GGA-PBEsol run on ordered NiGe0.5Si0.5 (space group No. 26), sheared by +2.25% between the [010] and [001] axes finished: density of states within about 0.2 eV of the Fermi level = 0.307 states/eV per atom